Calculations on free carriers (electrons) in SrSiAs$_{2}$O$_{8}$ in C2/m with r2SCAN + SOC yield a (S²σ/τ)_max at T = 300 K of 2.9 ×10¹⁰ W/(m K² s), a (S²σ/τ)_max at T = 600 K of 7.9 ×10¹⁰ W/(m K² s) and a (S²σ/τ)_max at T = 900 K of 14 ×10¹⁰ W/(m K² s).

Calculations on SbAsTe$_{3}$ in Pnma with r2SCAN+rVV10 (remark: without LO-TO splitting) yield an ω$_{max}$(Γ) of 197 cm-1.

Calculations on TiSrSi$_{3}$O$_{9}$ in P-6c2 with r2SCAN meta-GGA yield a mean on-site force constant Φ$_{ii}$ of Sr of 65 N/m, a mean on-site force constant Φ$_{ii}$ of Ti of 376 N/m, a mean on-site force constant Φ$_{ii}$ of Si of 749 N/m and a mean on-site force constant Φ$_{ii}$ of O of 334 N/m.

With r2SCAN meta-GGA, we obtain for In$_{3}$Mg in Pm-3m a temperature coefficient of resistance (TCR) at 300 K of 0.34 % per K, a ρ(77 K) of 1.8 uOhm cm, an electrical resistivity ρ at 300 K of a 8 nm wire oriented along the most favourable of the three axes of 20 uOhm cm, a current-weighted electron mean free path at 300 K of 12 nm, a Drude relaxation time at 300 K of 7.8 fs and a κ$_{el}$ at 300 K from the Wiedemann–Franz relation of 88 W/(m·K).

With r2SCAN + SOC, we obtain for free carriers (electrons) in α-TiNBr (remark: The undoped crystal's own electrons and holes change the coefficient by 10 μV/K or more up to 10¹⁸ per cm³ at 900 K, and the second set's often at heavier doping and lower temperature too. Those values hang on the gap, and on giving electrons and holes the same relaxation time. r2SCAN usually makes a gap too narrow. HSE06 gives these bands a gap of 1.61 eV) a thermoelectric power (TEP) at 600 K with doping of 1e+18 per cubic centimetre of -538 uV/K, a thermoelectric power (TEP) at 600 K with doping of 1e+19 per cubic centimetre of -340 uV/K, a thermoelectric power (TEP) at 600 K with doping of 1e+20 per cubic centimetre of -146 uV/K and a thermoelectric power (TEP) at 600 K with doping of 1e+21 per cubic centimetre of -23 uV/K.

With r2SCAN+U, we obtain for Co$_{2}$LiO$_{4}$ in P2/m (T/K = 300) a Λ$_{median}$ of heat-carrying phonons of 21 nm, a median phonon group velocity (heat-carrying modes) of 5.0 km/s and a median relaxation time τ of the heat carriers of 4.3 ps.

Calculations on free holes in UB$_{2}$O$_{6}$ in C2/c with r2SCAN + SOC (remark: The holes are so heavy that they may hop rather than move in bands, which the calculation assumes) yield a thermoelectric power (TEP) at 600 K with doping of 1e+18 per cubic centimetre of 784 uV/K, a thermoelectric power (TEP) at 600 K with doping of 1e+19 per cubic centimetre of 586 uV/K, a thermoelectric power (TEP) at 600 K with doping of 1e+20 per cubic centimetre of 388 uV/K and a thermoelectric power (TEP) at 600 K with doping of 1e+21 per cubic centimetre of 197 uV/K.

Calculations on Ni$_{2}$Mn$_{3}$ in P4/mmm with r2SCAN meta-GGA yield a pressure coefficient dω/dp of the highest optical phonon of 2.6 cm-1/GPa, a Grüneisen parameter of the highest-frequency mode of 1.22, a lowest mode Grüneisen parameter γ$_{i}$, excluding modes below 50 cm-1 of 1.1 and a K of 128 GPa.